| crystal | system | method | remark | ΔE_sub [eV] |
|---|---|---|---|---|
| pseudolyonsite (Cu3V2O8) | tantalum-for-vanadium substitution, on 1 of 4 sublattice sites | HSE06 | not the ground state; doubtful: it includes the strain energy of another functional's geometry | -1.1 |